| compound | space group | theory | VRH shear modulus G [GPa] | VRH-averaged elastic modulus E [GPa] | elastic tensor component C$_{11}$ [GPa] | elastic tensor component C$_{12}$ [GPa] | elastic tensor component C$_{13}$ [GPa] | elastic tensor component C$_{33}$ [GPa] |
|---|---|---|---|---|---|---|---|---|
| Ga2Al2P3N | R3m | PET-OMat-S (machine-learned potential) | 47.52 | 120.9 | 150.1 | 59.33 | 45.16 | 199.0 |